| Crystal | Case | Theory | Remark | Cobalt 2p3/2 core-electron binding energy shift (ΔCEBE) from the same level in the substrate [eV] | Initial-state part of BE(Co 2p3/2) − BE(substrate Co 2p3/2) [eV] | Co 2p3/2 final-state shift vs. the substrate line [eV] |
|---|---|---|---|---|---|---|
| uncovered (111) face of CoSi2 with a terminal silicon–cobalt–silicon trilayer | surface Co atom (bonded to 7 Si, and to I of the adsorbate; 0.5 Å below the adsorbate-free surface's top heavy atom) beside reacted HI (split into I (on Co and Si) and H (on Co)), coverage = 0.91/nm2 | r²SCAN ΔSCF on r²SCAN+rVV10 geometries | its lab check passed, but had no case like this; other products may be lower | -0.28 | -0.15 | -0.13 |
| bare Co(0001) | surface Co atom (bonded to 9 Co, and to O and Mo of the adsorbate; 0.1 Å below the adsorbate-free surface's top heavy atom) beside the adsorbed product of the step MoO2Cl* → MoO2* + Cl* (earlier: MoO2Cl2 dissociates at its bond to Cl), coverage 1.19 per nm² | r²SCAN ΔSCF on r²SCAN+rVV10 geometries | its lab check passed, but had no case like this; the product may have lower forms; about the mean of a spin-split line | -0.01 | -0.02 | 0.01 |